Simulation summary

ferroelectric lithium metaniobate, palladium at the niobium position (Pd_Nb), dopant-favourable growth limit, (Δμ_Pd, Δμ_Nb) = (-0.08, -7.72) eV with respect to the elements / r2SCAN with HSE06 band edges (remark: not checked against measurements) / formation energy with Fermi level at valence band top (charge +2): 0.46 eV / formation energy with Fermi level at valence band top (charge +1): 1.69 eV / formation energy with Fermi level at valence band top (charge -1): 4.53 eV / formation energy with Fermi level at valence band top (charge -2): 7.69 eV / formation energy with Fermi level at valence band top (charge -3): 10.98 eV / formation energy with Fermi level at valence band top (charge -4): 15.40 eV
Mo3Si in Pm-3n, Mn migration by the vacancy mechanism, on Mo's site, paired with a vacancy of Mo / RPBE on r2SCAN geometries / magnetic moment of Mn (at the transition state): 1.18 μB
diamond cubic elemental silicon in Fd-3m, no. 227, substitutional tellurium complexed with substitutional tellurium (Te_Si–Te_Si), charge +1, spin 1/2, about C3v symmetry, nucleus: Te with 3 Si at 2.57 Å, part of the defect, 4.18 Å from the atom with the most spin / r2SCAN on HSE06 geometries (remark: probably depends on the cell's size) / net spin on the atom (in its Voronoi cell): 0.015 electrons
3C-SiC in F-43m, Re on Si's site, charge +1, 2 unpaired electrons, no free-carrier scattering / r2SCAN + T-matrix and Boltzmann transport (remark: this method missed its lab check on dopants that give free carriers; the defect's scattering is probably a little low; leaves out scattering by the defect's spin or reorientation) / lattice thermal conductivity at 300 K (1e17 defects/cm³): 498 W/(m K) / lattice thermal conductivity at 300 K (1e18 defects/cm³): 465 W/(m K) / lattice thermal conductivity at 300 K (1e19 defects/cm³): 362 W/(m K) / lattice thermal conductivity at 300 K (1e20 defects/cm³): 171 W/(m K)
Al2SbAs in P-4m2, Sr on Al's site, an ordered alloy / DD-RSH-CAM (remark: spin-orbit coupling matters here, and is left out; this method missed its lab check) / transition level above valence band (+1/0): 0.23 eV / transition level below conduction band (+1/0): 1.20 eV / transition level above valence band (0/-1): 0.48 eV / transition level below conduction band (0/-1): 0.94 eV
a bilayer of GaSe-type Ga2SSe (S-Ga-Ga-Se from the bottom) on GaSe-type Ga2SSe (Se-Ga-Ga-S from the bottom) in AbbA AbbA stacking, sites lettered from the bottom, anions in capitals / LDA (remark: not checked against measurements) / energy relative to AbbA BccB stacking: 59.09 meV per unit cell / interlayer spacing between the facing atomic planes: 3.738 Å
(0001) surface of α-quartz SiO2 bearing 9.7 geminal silanols per nm², band of the torsion of OH bonded to Si (one mode per cell) at the reacting site after the step O-H* + SiMe3(NMe2) → O-SiMe3* + HNMe2, supercell cross-section 1.4 nm² / PBEsol (remark: not checked against measurements; the product may have lower forms; less sure, as it couples to atoms that were held) / infrared intensity (per cell, field normal to the surface): 6.1 km/mol
GaAs(110)-supported Mg_6 cluster (bare support), lowest-energy geometry found, no chemical reaction with the support / PBEsol (remark: the same calculation in r2SCAN+rVV10 missed its lab check; the flat form isn't level) / binding energy per atom against isolated adatoms (positive if bound): 0.06 eV / energy to detach one atom as an isolated adatom: 0.01 eV / energy per atom relative to the bulk metal: 0.13 eV / binding energy per atom against free atoms (positive if bound): 1.59 eV / energy to split into adsorbed clusters of 3 and 3 atoms: 0.29 eV
a-InGaZnO4 model prepared by cooling at 270 K/ps, metal atom (of those within 4 Å) whose 1s level changes most at an O vacancy (charge +2) / r2SCAN ΔSCF (remark: not checked against measurements; a learned potential made the glass; without the cell's charged background, about 0.2 eV higher per unit of positive charge; some sites aren't minima in HSE06; some sites include a lasting rearrangement of the glass) / core-level In 3d binding-energy shift (relative to its element's mean in the defect-free film, mean over 14 sites where that is In): 0.42 eV / core-level In 3d binding-energy shift (relative to its element's mean in the defect-free film, lowest of 14 sites where that is In): 0.02 eV / core-level In 3d binding-energy shift (relative to its element's mean in the defect-free film, highest of 14 sites where that is In): 0.85 eV / core-level In 3d binding-energy shift (relative to its element's mean in the defect-free film, mean over the 8 sites where it's bonded to 5 O): 0.31 eV
a-Si3N4 (NH2 areal density = 4.3 nm⁻², NH areal density = 4.3 nm⁻²), etch step (*N)2(*NH)SiF + HF(g) → (*N)(*NH)SiF2 + *NH (HF breaking the Si-N back bond (to *N)), Si site, starting coordination 1 F (1.61 Å) + 3 N (1.70, 1.78, 1.82 Å), rupture of the 1.78 Å bond, lateral cell area 1.16 nm² / r2SCAN+rVV10 (remark: its edge-sharing tetrahedra may be unusually reactive; one patch of a glass that a learned potential made; one site of one small amorphous model; the surface is metastable, as it has a lower form) / length of the new Si-F bond in the product: 1.66 Å / length of the new N-H bond in the product: 1.02 Å
H2 adsorbed on Al/Rh-terminated RhAl(110) precovered with 6.9 Cl per nm², 1.01 nm² cell / rev-vdW-DF2 / net Bader charge on the adsorbate: 0.00 e / work function change on adsorption: -0.16 eV / highest harmonic wavenumber of the adsorbate: 2537 cm-1
Ni3Si (trinickel silicide) in Pm-3m, no. 221, Cu3Au-type (L1_2), tensile loading in the [100] direction, zero transverse and shear stresses / PBEsol (remark: past the first instability in r2SCAN) / true tensile stress (at 20% tensile strain): 38.7 GPa / true tensile stress (at 22.5% tensile strain): 40.8 GPa / true tensile stress (at 25% tensile strain): 42.1 GPa / true tensile stress (at 27.5% tensile strain): 42.9 GPa / true tensile stress (at 30% tensile strain): 43.2 GPa / true tensile stress (at 32.5% tensile strain): 43.1 GPa
gas-phase ion-pair formation e⁻ + Ag(MeCp) → Ag⁺ + MeCp⁻ + e⁻ / CCSD(T)//ωB97X-D3(BJ) (remark: not checked against measurements) / thermochemical threshold energy at 0 K: 7.41 eV
thermal ALD of Cu on Cu(111) from CpCu(P(CH3)3), then H2O, doses: 10 Pa for 2 s then 100 Pa for 10 s, with 5 s purges / a mean-field microkinetic model on rev-vdW-DF2 (worse than guessing on published processes) (remark: this model missed its lab check; the precursor already loosens a ligand as it lands; the model has no sink for the precursor's carbon, so any that stays limits growth; saturation is unsure, as dense layers rebuild the surface; no growth of Cu; that may be false, as this functional puts deposition too far uphill) / net Cu growth per cycle (100 °C): 0.00 atoms/nm²
H interstitial defect in the vicinity of the orthorhombic Hf0.5Zr0.5O2(100)/a-Al2O3 interface, distance to interface 2 = 2.1 Å, in a-Al2O3, CN(O) = 1 at q = +1, CN(Al) = 1 at q = -1 / r2SCAN (remark: one site in one model; the same calculation in HSE06 missed its lab check) / effective correlation energy U (charge 0): -3.31 eV
MoC (molybdenum monocarbide) in P-6m2, no. 187, vacancy-assisted palladium migration, substitutional on the C site, paired with V_C / optB86b-vdW on r2SCAN geometries (remark: the same calculation in r2SCAN missed its lab check; an upper bound) / activation energy of diffusion at a fixed vacancy concentration: 2.08 eV